Sn2TeSe6 [C2/m], Sb on Sn's site / r²SCAN+rVV10 with HSE06 band edges / no. of unpaired electrons for defect charge +1: 0.00 / no. of unpaired electrons for defect charge 0: 1 / no. of unpaired electrons for defect charge -1: 0.00
Ga2CuAgSe4 [No. 82], Ni at the Cu position (Ni_Cu) / r²SCAN with HSE06 band edges / no. of unpaired electrons for defect charge +1: 2 / no. of unpaired electrons for defect charge 0: 1
TlBiS2 [R-3m], Cr on Bi's site / r²SCAN+rVV10 with HSE06 band edges / no. of unpaired electrons for defect charge 0: 3
Pb2B2O5 [No. 1], Pb monovacancy (V_Pb), site 1a at 0.57 0.95 0.86 / r²SCAN with HSE06 band edges (remark: further charges may be stable) / no. of unpaired electrons for defect charge -1: 1 / no. of unpaired electrons for defect charge -2: 0.00
BaGe2O5 [No. 64], Co at the Ge position (Co_Ge), site 8f at 0 0.17 0.82 / r²SCAN with HSE06 band edges / no. of unpaired electrons for defect charge +1: 2 / no. of unpaired electrons for defect charge 0: 1 / no. of unpaired electrons for defect charge -1: 0.00 / no. of unpaired electrons for defect charge -2: 3
SnAg2TeSe2 [No. 36], Ag-on-Sn antisite (Ag_Sn) / r²SCAN+rVV10 with HSE06 band edges (remark: further charges may be stable) / no. of unpaired electrons for defect charge 0: 1 / no. of unpaired electrons for defect charge -1: 2 / no. of unpaired electrons for defect charge -2: 1
LuNaS2 [No. 166], Zr at the Lu position (Zr_Lu) / r²SCAN with HSE06 band edges (remark: further charges may be stable) / no. of unpaired electrons for defect charge +1: 0.00 / no. of unpaired electrons for defect charge 0: 1
Ca2AuSb [Fm-3m], Se on Sb's site / r²SCAN+rVV10 with HSE06 band edges / no. of unpaired electrons for defect charge +1: 0.00 / no. of unpaired electrons for defect charge 0: 1
monoclinic ZrO2 [P21/c], N on O's site, site 4e at 0.05 0.76 0.02 / r²SCAN with HSE06 band edges (remark: further charges may be stable) / no. of unpaired electrons for defect charge +3: 0.00 / no. of unpaired electrons for defect charge +2: 1 / no. of unpaired electrons for defect charge +1: 0.00 / no. of unpaired electrons for defect charge -1: 0.00
AgMg2AlTe4 [I-42m], Ag vacancy / r²SCAN+rVV10 with HSE06 band edges (remark: further charges may be stable) / no. of unpaired electrons for defect charge 0: 1 / no. of unpaired electrons for defect charge -1: 0.00
stannite SnZnAg2S4, N at the S position (N_S) / r²SCAN with HSE06 band edges / no. of unpaired electrons for defect charge 0: 1 / no. of unpaired electrons for defect charge -1: 0.00
AlGaP2 [No. 122], P self-interstitial (P_i) / r²SCAN with HSE06 band edges (remark: further charges may be stable) / no. of unpaired electrons for defect charge +3: 0.00 / no. of unpaired electrons for defect charge +2: 1 / no. of unpaired electrons for defect charge +1: 0.00 / no. of unpaired electrons for defect charge 0: 1 / no. of unpaired electrons for defect charge -1: 0.00
InP, Fe at the In position (Fe_In) / r²SCAN+rVV10 with HSE06 band edges / no. of unpaired electrons for defect charge 0: 5 / no. of unpaired electrons for defect charge -1: 4
Be2PN3 [No. 36], Mg at the Be position (Mg_Be) / r²SCAN with HSE06 band edges (remark: further charges may be stable) / no. of unpaired electrons for defect charge +1: 1 / no. of unpaired electrons for defect charge 0: 0.00
YAlTeO6 [P-31c], Mg on Y's site / r²SCAN with HSE06 band edges (remark: further charges may be stable) / no. of unpaired electrons for defect charge 0: 1 / no. of unpaired electrons for defect charge -1: 0.00
CuLaTeS [No. 14], Cu-on-La antisite (Cu_La) / r²SCAN with HSE06 band edges (remark: further charges may be stable) / no. of unpaired electrons for defect charge -1: 1 / no. of unpaired electrons for defect charge -2: 0.00